With DFT (r2SCAN), we obtain for a (010)-oriented surface of Pr2Sn3Bi in Cmmm a work function of 4.1 eV. With RPBE, we obtain for Ta2NiRh5 in Pbam (compare: elements) a band gap in RPBE of 0.00 eV. Calculations on Cu2HgGeS4 in Pc with hybrid DFT (HSE06) yield a net moment of 0.0 μB per atom. Calculations on Sb2O2(SO4) in C2/c with hybrid DFT (HSE06) yield an energy of formation of -1.3 eV per atom. With DFT (r2SCAN), we obtain for VAlB in Cmcm (remark: the magnetic order is undecided) a largest atomic moment of 0.19 μB, a magnetisation of 0.08 T, a size of the spin polarisation at Fermi level of 26 % and a lead of parallel spins over the best other order of 0.0 meV per magnetic atom. Calculations on WMnPt6 in P4/mmm (compare: mixture) with PBEsol against the same mixture relaxed again yield an energy in PBEsol above the mixture of its competing phases of 51 meV per atom. Calculations on Zr2TaSi2 in P4/mbm with r2SCAN with the coupling to phonons yield a Sommerfeld coefficient γ in r2SCAN of 4.66 mJ/(mol K²). Calculations on RbAgZrS3 in Cmcm with the study of doping limits (r2SCAN, against HSE06's band edges) yield a p-type doping limit above the valence-band top of 0.33 eV. With DFT (r2SCAN), we obtain for Ac5Tc2O12 in C2/m a net moment of 0.0 μB per atom. Calculations on CaAu6Al4 in P-6m2 with DFT (r2SCAN) yield an energy of formation of -0.5 eV per atom. With r2SCAN, harmonic, we obtain for ZrCoGa in P-62m a lowest optical phonon at Γ (negative if imaginary) by r2SCAN of 115 cm⁻¹, a highest phonon at Γ without the LO shift by r2SCAN of 240 cm⁻¹, a lowest phonon among the waves that double the cell (negative if imaginary) by r2SCAN of 74 cm⁻¹, a most imaginary phonon (negative, or 0 if there is none) by r2SCAN of 0 cm⁻¹, a top of the phonon spectrum by r2SCAN of 257 cm⁻¹ and a mean phonon frequency by r2SCAN of 174 cm⁻¹. With DFT (r2SCAN), we obtain for a (10-16)-oriented surface of Zr6N in P-3m1 a work function of 3.3 eV. Calculations on Na3SbSe3 in P213 with r2SCAN+rVV10 yield a volume of 25 Å³ per atom. Calculations on La2MgSb4 in P-4m2 with r2SCAN+rVV10 yield a volume of 31 Å³ per atom. With DFT (r2SCAN), we obtain for ScZr3Co2 in Cmme a largest atomic moment of 0.90 μB, a magnetisation of 0.00 T and a size of the spin polarisation at Fermi level of 0.00 %. With r2SCAN+rVV10, we obtain for SnGe in F-43m an elongation of the equilibrium shape of 1, a flatness of the equilibrium shape of 1, a mean surface energy of the equilibrium shape of 0.984 J/m², a formation energy of a 5 nm particle of 0.242 eV per atom and a sphericity of the equilibrium shape of 0.98. Calculations on Nb3Se2 in I4/mmm with rev-vdW-DF2 yield a density of 7.45 g/cm³, an energy above competing phases of 23 meV/atom and a states at Fermi level of 0.40 per eV per atom. With DFT (r2SCAN), we obtain for rocksalt ZnS in Fm-3m an energy of formation of -0.7 eV per atom. In the lab, ZnS (phase not stated) shows a formation enthalpy of -205.98 kJ/mol, or -1.0674 eV/atom (298.15 K). Calculations on CrMn8Ni9Al18 in C2/m with DFT (r2SCAN) yield a density of 5.49 g/cm³, an energy above competing phases of 18 meV/atom, a cohesive energy of 4.25 eV/atom and a states at Fermi level of 0.44 per eV per atom. With the study of a defect (r2SCAN, against HSE06's band edges), we obtain for Ti at the Ta position (Ti_Ta) in Li8TaNb7O24 in R3 a defect's formation energy in mid-gap, under the growth that favours it of 0.52 eV. With r2SCAN+rVV10, we obtain for a (001)-oriented surface of Al7BN8 in Cm (remark: from the mean of two faces 0.7 eV apart) a semilocal electron affinity of 1.86 eV and a semilocal ionisation energy of 6.18 eV. With RPBE, we obtain for a (001)-oriented surface of Y4Al3Si in Imm2 an adsorption energy of H by RPBE of -0.41 eV, an adsorption energy of CH3 by RPBE of 0.37 eV and an adsorption energy of H less that of CH3 by RPBE of -0.79 eV. Calculations on Ag8Cd16Al7SbS32 in I-42m with r2SCANh yield a computed band gap of 1.6 eV. With r2SCAN+rVV10, we obtain for the (11-21) surface of SrGa5 in P6/mmm a surface energy of 0.7 J/m².